[CoCl2(OH)(H2O)2]⁻ in aqueous solution (trigonal bipyramidal, quartet) was studied in B3LYP-D4/C-PCM with 12 explicit outer waters, where its av. Co–Cl bond distance equals 2.384 angstrom, its average Co–OH bond length equals 1.963 angstrom, its Co–water bond distance (avg.) equals 2.205 angstrom, its hydrogen-bond number N_HB (donor: solute, acceptor: outer waters) equals 4 and its number of H-bonds accepted from outer-shell waters equals 8.